Calculations on electron self-trapping in AgAuCl$_{4}$ [C2/c, No. 15] with r2SCAN+rVV10 yield a trapping energy E$_{trap}$ of 0.12 eV, an E$_{c}$ − E$_{t}$ of 0.57 eV, a strain energy of the distorted lattice of 0.45 eV and an activation energy for hopping of 0.12 eV.

Calculations on a disordered solid solution of BaSn$_{0.238}$Ti$_{0.762}$O$_{3}$ [Pm-3m, No. 221] with r²SCAN yield an E$_{form}$ of -3.2 eV/atom.

Calculations on electron self-trapping in Cu$_{2}$MoO$_{4}$ [Fddd, No. 70] with r²SCAN yield a trapping energy E$_{trap}$ of 0.21 eV, an E$_{c}$ − E$_{t}$ of 0.75 eV, a strain energy of the distorted lattice of 0.54 eV and an activation energy for hopping of 0.14 eV.

With HSE, we obtain for a Sr–Mg defect pair (Sr$_{\mathrm{Hf}}$–Mg$_{\mathrm{Hf}}$) in polar orthorhombic HfO$_{2}$ [Pca2$_{1}$, No. 29] (remark: the host may rearrange around Mg_Hf–Sr_Hf(-2)) a total magnetization for charge state q = -2 of 0 Bohr magnetons.